First-principles data

Q: What does RPBE//rev-vdW-DF2 give for (CH3)3CNH2 adsorbed on a Ru(0001) slab already carrying 1.9 chd per nm² (1.59 nm² cell, chd: 1,3-cyclohexadiene) (remark: the same calculation in rev-vdW-DF2 missed its lab check on clean surfaces; the clean surface's cell may differ in width)?
A: The adsorption energy relative to that on the clean surface (positive = destabilized) is 0.50 eV.

Q: What does B3LYP-D4/C-PCM give for the second transition state in the aqueous cleavage of the Si-N bond of Si(NH2)(OH)2-NH2 (a silicon nitride cluster model) by HF with H3PO4 (3 further explicit waters, etchant at 1 mol/L, its parts already together, associative path; at this point: Si-F forms and 2 H transfers)?
A: The interatomic distance r(Si-N) for the bond to the departing group is 1.937 Å, the magnitude of the unstable-mode frequency is 160 cm⁻¹, the r(Si–F, forming) is 2.411 Å and the angle between the forming bond and the leaving-group bond is 82 °.

Task: estimate the r²SCAN ΔSCF on r²SCAN+rVV10 geometries result for an O atom (bonded to C, and to Hf of the surface; accepting an H bond from O) of intact adsorbed hexafluoroacetylacetone (enol) on hydroxylated monoclinic HfO2(001), with 7.6 bridging OH per nm² (coverage 0.95 per nm²) (remark: its lab check passed, but had no case like this; at best metastable, as a reacted form is lower).
Answer: O 1s binding energy (referenced to the vacuum level of the adsorbate-free surface, calibrated to one measured line) 536.53 eV, O 1s relative binding energy (substrate line set to zero) 1.23 eV, initial-state component of the O 1s binding energy shift with respect to the substrate line 0.40 eV and O 1s final-state shift vs. the substrate line 0.83 eV

Task: estimate the HSE06 on r²SCAN geometries result for an O atom (bonded to 3 In and 1 Ga; 3.53 Å from the defect) at an O vacancy holding two H (charge +2; as one H on metal and a hydroxyl; the missing O was bonded to 1 In and 2 Ga; nearest metals Ga at 1.8 Å, Ga at 2.0 Å, In at 2.6 Å, In at 3.3 Å and In at 3.3 Å) in amorphous In-Ga oxide (In:Ga = 2:1) (remark: such values missed their lab check; a learned potential made the glass; includes a lasting rearrangement of the glass).
Answer: nuclear quadrupole coupling constant C_Q of ¹⁷O -3.83 MHz

Task: estimate the harmonic transition-state theory on optB88-vdW//rev-vdW-DF2 result for C2H6* → 2 CH3* on Al-terminated Ni2Al3(10-11) (remark: the same calculation in rev-vdW-DF2 missed its lab check on barriers).
Answer: lg(k_fwd/s⁻¹) at 200 °C -9.5, lg(k_fwd/s⁻¹) at 300 °C -5.6, lg(k_fwd/s⁻¹) at 400 °C -2.8, 300 °C reverse rate constant per site at unit coverages, log10(k/s⁻¹) -13.8 and reactive sticking coefficient at 300 °C (log10) -17.0

Q: What does HSE06 give for a vacancy of Al in theta-Al2O3 (C2/m) (on the Al site with 4 O neighbours at a mean 1.77 Å, net spin 2 μB at charge -1 and 1 μB at charge -2, in a metastable form at charge -2) (remark: the carrier changes its orbital on the way; such barriers missed their lab check, and real ones can be far lower)?
A: The electron capture barrier from Marcus theory (initial charge state -1) is 1.51 eV and the Marcus barrier height for hole trapping at the defect with charge -2 is 0.22 eV.

Q: What does r²SCAN+rVV10 give for a vacuum-separated Hf0.5Zr0.5O2 (001) slab containing 6 cation layers and constructed from the monoclinic structure (space group P21/c) (Hf and Zr in alternate planes, 2×1 cell, bare, doped with 1 Y for Hf and 1 interstitial H per 53 Å² cell, dopants in the middle layers) (remark: not checked against measurements; the k-mesh can miss a band edge)?
A: The ionisation energy at the face with the higher vacuum level before doping is 7.52 eV, the ionization potential, face with the lower vacuum level before doping is 7.33 eV, the EA, face with the higher undoped vacuum level is 3.58 eV, the EA on the side with the lower vacuum level before dopant incorporation is 3.39 eV and the calculated band-gap energy (counting any surface states) is 3.94 eV.

Q: What does optB88-vdW//rev-vdW-DF2 give for Ni(tmeda) adsorbed on Ni/Si-terminated NiSi(010) (axes b < a < c) (tmeda: tetramethylethylenediamine) (remark: the same calculation in rev-vdW-DF2 missed its lab check)?
A: The energy of formation from Ni(s), CH4(g), NH3(g) and H2(g) is 3.41 eV.

Q: What does HSE06 (partly with r²SCAN force constants) + T-matrix and Boltzmann transport give for Ti(C) in 3C-silicon carbide (defect charge +1, 1 unpaired spin, Ti shifted off its lattice site, akin to an interstitial-vacancy complex, no phonon scattering by electrons or holes) (remark: the same calculation in r2SCAN missed its lab check on dopants that give free carriers; the defect's scattering is probably a little low; leaves out scattering by the defect's spin or reorientation; may not be converged in the phonon mesh; from a small supercell, whose images affect the defect strongly)?
A: The defect density threshold for 10% suppression of κph at T = 300 K is 1.9e+18 cm⁻³ and the defect density threshold for 50% suppression of κph at T = 300 K is 3.5e+19 cm⁻³.

Q: What does r2SCAN give for indium(III) nitride (InN) (P6_3mc, no. 186) (WZ, (0001)[1-100] shear loading, other σij = 0)?
A: The Cauchy shear stress τ under 21% shear deformation is 8.72 GPa, the Cauchy shear stress τ under 24.5% shear deformation is 9.56 GPa, the Cauchy shear stress τ under 28% shear deformation is 10.2 GPa, the Cauchy shear stress τ under 31.5% shear deformation is 10.6 GPa, the Cauchy shear stress τ under 33.5% shear deformation is 10.6 GPa and the Cauchy shear stress τ under 35% shear deformation is 10.6 GPa.

Task: estimate the HSE06-D3(BJ)//r²SCAN+rVV10 result for the reaction OH* + NH3 → NH2* + H2O (surface group's replacement) on α-cristobalite SiO2(101) with 4.9 single silanols per nm² (1.63 nm² cell) (remark: not checked against measurements; a higher saddle may lie on the way).
Answer: E(TS) − E(adsorbed reactants) 1.76 eV, energy of the activated complex with the isolated reactants taken as zero 1.05 eV and reverse barrier from the adsorbed products 1.37 eV

Q: What does r2SCAN give for a freestanding 0.57 nm thick membrane with (001) surface orientation, made of tantalum phosphide (TaP) (I4_1md, no. 109) (4 atomic planes, different top and bottom terminations (top: Ta), ordered array of 9 O adatoms per nm² on the upper surface, at 300 K, current flow in the better-conducting in-plane ⟨100⟩ direction) (remark: not checked against measurements; for the clean film: magnetic here, unlike the bulk, perhaps spuriously; for the clean film: functionals differ widely on its moments)?
A: The ballistic conductance ratio G/G_clean (same crystallographic direction) is 1.35.